Computed values

DFT-HSE06 gives V_O with 2 Al replacing 2 adjacent Hf near the a-HfO$_{2}$/a-In$_{2}$O$_{3}$ interface (0.0 Å into the amorphous HfO2 from interface 1) (remark: one site in one model) a net spin moment of the cell at charge +2 of 0.00 μB.

ωB97M-V without VV10//ωB97X-D3(BJ) predicts that gaseous Ru(allyl)I(CO) (name: (allyl)(carbonyl)iodoruthenium) (remark: not checked against measurements) has a mean static electronic polarizability ⟨α⟩ of 18.7 Å³.